Calculated properties

HSE06 hybrid DFT gives orthorhombic Ti<sub>2</sub>TaGe<sub>6</sub> [C222] a near-Fermi-level density of states (DOS, window half-width ≈ 0.2 eV) of 0.263 states/eV per atom.
HISS predicts that orthorhombic MgY<sub>2</sub>Co<sub>2</sub> [Immm] (at 1.5 GPa) (remark: doubtful: it relaxed to a cell whose proportions differ from the given one's by over 8%) has a near-Fermi-level density of states (DOS, window half-width ≈ 0.2 eV) of 0.387 states/eV per atom.
DFT-LDA gives cubic TaCr<sub>2</sub>Mn [F-43m] a near-Fermi-level density of states (DOS, window half-width ≈ 0.2 eV) of 0.717 states/eV per atom and an average v<sub>F</sub> of 2.352 10⁵ m/s.
DFT (PBEsol) predicts that hexagonal Ru<sub>2</sub>Ni [P-62m] has a near-Fermi-level density of states (DOS, window half-width ≈ 0.2 eV) of 1.147 states/eV per atom, a Voigt–Reuss–Hill shear modulus of 137.6 GPa, an E<sub>Hill</sub> of 359.3 GPa, an elastic modulus C<sub>11</sub> of 504.8 GPa, an elastic modulus C<sub>12</sub> of 217.2 GPa and an elastic modulus C<sub>13</sub> of 193.3 GPa.
mBEEF predicts that C54 TiSi2 [Fddd] (+1.6% biaxial strain in the (100) plane) has a near-Fermi-level density of states (DOS, window half-width ≈ 0.2 eV) of 0.363 states/eV per atom.
r²SCAN+SOC predicts that tetragonal BeCuAgGeTe<sub>4</sub> [I-4] has a near-Fermi-level density of states (DOS, window half-width ≈ 0.2 eV) of 0.143 states/eV per atom.
vdW-DF3-opt1 predicts that tetragonal YNi<sub>2</sub>GeP [I4mm] has a near-Fermi-level density of states (DOS, window half-width ≈ 0.2 eV) of 0.444 states/eV per atom.
rSCAN predicts that orthorhombic Sc<sub>2</sub>Si<sub>3</sub> [Fdd2] has a near-Fermi-level density of states (DOS, window half-width ≈ 0.2 eV) of 0.355 states/eV per atom.
r2SCAN meta-GGA gives orthorhombic Si<sub>3</sub>Al<sub>5</sub> [Cmmm] (on the lattice of Ga3Al5) a near-Fermi-level density of states (DOS, window half-width ≈ 0.2 eV) of 0.399 states/eV per atom.
TPSS predicts that tetragonal YPd<sub>2</sub>Ge<sub>2</sub> [I4/mmm] (+1% uniaxial strain along [100]) has a near-Fermi-level density of states (DOS, window half-width ≈ 0.2 eV) of 0.500 states/eV per atom.
r²SCAN+SOC predicts that hexagonal Pd<sub>2</sub>Ge [P-62m] (+3% biaxial strain in the (0001) plane, other dimensions held) has a near-Fermi-level density of states (DOS, window half-width ≈ 0.2 eV) of 0.251 states/eV per atom, a strain energy of 29.30 meV atom⁻¹ and an average in-plane stress (σ<sub>xx</sub> + σ<sub>yy</sub>)/2 (tensile > 0) of 9.568 GPa.
r2SCAN meta-GGA gives rhombohedral TiW<sub>6</sub> [R-3m] a near-Fermi-level density of states (DOS, window half-width ≈ 0.2 eV) of 0.389 states/eV per atom.
DFT (PBEsol) predicts that trigonal Y<sub>2</sub>HfP<sub>3</sub> [P-3m1] has a near-Fermi-level density of states (DOS, window half-width ≈ 0.2 eV) of 0.257 states/eV per atom, a Voigt–Reuss–Hill shear modulus of 73.74 GPa, an E<sub>Hill</sub> of 181.0 GPa, an elastic modulus C<sub>11</sub> of 202.9 GPa, an elastic modulus C<sub>12</sub> of 53.32 GPa and an elastic modulus C<sub>13</sub> of 74.93 GPa.
r2SCAN meta-GGA gives orthorhombic TiWPtAl<sub>5</sub> [Pmm2] a near-Fermi-level density of states (DOS, window half-width ≈ 0.2 eV) of 0.504 states/eV per atom.
DFT (PBEsol) gives cubic Mg<sub>2</sub>Er [Fd-3m] (remark: doubtful) a near-Fermi-level density of states (DOS, window half-width ≈ 0.2 eV) of 2.864 states/eV per atom and a DOS spin polarization near E<sub>F</sub> of -74.15 %.
r2SCAN meta-GGA predicts that W2V2CN3 [Pm] has a near-Fermi-level density of states (DOS, window half-width ≈ 0.2 eV) of 0.379 states/eV per atom.
HSE06 hybrid DFT predicts that tetragonal TiPtAl<sub>2</sub> [P4/mmm] has a near-Fermi-level density of states (DOS, window half-width ≈ 0.2 eV) of 0.283 states/eV per atom and an average v<sub>F</sub> of 5.000 10⁵ m/s.
HSE06 hybrid DFT gives BaScAl [I4/mmm] (remark: doubtful: the average over energy may be far from the value at the Fermi level itself, and can even change the other way) a near-Fermi-level density of states (DOS, window half-width ≈ 0.2 eV) of 0.346 states/eV per atom.
DFT-LDA gives 1T-titanium disulphide (+2.25% shear strain between [11-20] and [1-100]) a near-Fermi-level density of states (DOS, window half-width ≈ 0.2 eV) of 0.184 states/eV per atom and an average v<sub>F</sub> of 2.877 10⁵ m/s.
DFT-LDA predicts that Ta5Mo [P-3m1] has a near-Fermi-level density of states (DOS, window half-width ≈ 0.2 eV) of 1.142 states/eV per atom.
r2SCAN meta-GGA gives trigonal Sn<sub>3</sub>Ge<sub>4</sub>C [P3m1] (at 1.5 GPa) a near-Fermi-level density of states (DOS, window half-width ≈ 0.2 eV) of 0.125 states/eV per atom.
HSE06 hybrid DFT gives ZnNi4AlP [P4/mmm] a near-Fermi-level density of states (DOS, window half-width ≈ 0.2 eV) of 0.481 states/eV per atom.
OFR2 gives hexagonal NbRu<sub>5</sub> [P-62m] a near-Fermi-level density of states (DOS, window half-width ≈ 0.2 eV) of 1.002 states/eV per atom.
r²SCAN+rVV10 predicts that rhombohedral Ti<sub>2</sub>W<sub>3</sub> [R-3m] (+3% biaxial strain in the (0001) plane, other dimensions held) has a near-Fermi-level density of states (DOS, window half-width ≈ 0.2 eV) of 1.154 states/eV per atom.
DFT (PBEsol) gives tetragonal Ge<sub>4</sub>AsP<sub>3</sub> [I4mm] (at 6 GPa) a near-Fermi-level density of states (DOS, window half-width ≈ 0.2 eV) of 0.204 states/eV per atom.
r2SCAN meta-GGA predicts that ordered CuS$_{0.25}$Se$_{0.25}$Te$_{0.5}$ [P3m1] (+2% biaxial strain in the (10-10) plane) has a near-Fermi-level density of states (DOS, window half-width ≈ 0.2 eV) of 0.726 states/eV per atom, a strain energy of 3.564 meV atom⁻¹ and an average in-plane stress (σ<sub>xx</sub> + σ<sub>yy</sub>)/2 (tensile > 0) of 1.328 GPa.
rev-vdW-DF2 gives trigonal In<sub>2</sub>GaN<sub>2</sub>As [P3m1] (+1.5% shear strain between [1-100] and [11-20]) a near-Fermi-level density of states (DOS, window half-width ≈ 0.2 eV) of 0.104 states/eV per atom, a strain energy of 0.640 meV atom⁻¹ and a σ<sub>shear</sub> of 0.696 GPa.
DFT (PBEsol) gives cubic VRu<sub>3</sub> [Pm-3m] a near-Fermi-level density of states (DOS, window half-width ≈ 0.2 eV) of 1.158 states/eV per atom, an average v<sub>F</sub> of 4.466 10⁵ m/s, a Voigt–Reuss–Hill shear modulus of 152.3 GPa, an E<sub>Hill</sub> of 391.9 GPa, an elastic modulus C<sub>11</sub> of 441.3 GPa and an elastic modulus C<sub>12</sub> of 239.0 GPa.
LAK predicts that CoPt2Ni [P2/m] (-1.2% biaxial strain in the (001) plane) has a near-Fermi-level density of states (DOS, window half-width ≈ 0.2 eV) of 0.416 states/eV per atom, an average v<sub>F</sub> of 5.835 10⁵ m/s, a DOS spin polarization near E<sub>F</sub> of -29.51 % and a largest atomic spin magnetic moment of 2.143 Bohr magnetons.
WC gives cubic LiAg<sub>2</sub>Si [Fm-3m] (on the lattice of LiCu2Si) a near-Fermi-level density of states (DOS, window half-width ≈ 0.2 eV) of 0.193 states/eV per atom and an average v<sub>F</sub> of 12.44 10⁵ m/s.
r2SCAN meta-GGA predicts that trigonal Hf<sub>3</sub>NbAl<sub>2</sub>C<sub>2</sub> [P3m1] has a near-Fermi-level density of states (DOS, window half-width ≈ 0.2 eV) of 0.320 states/eV per atom.
r2SCAN meta-GGA predicts that tetragonal Zn<sub>2</sub>SSe [I4<sub>1</sub>/amd] (at 2 GPa) has a near-Fermi-level density of states (DOS, window half-width ≈ 0.2 eV) of 0.188 states/eV per atom.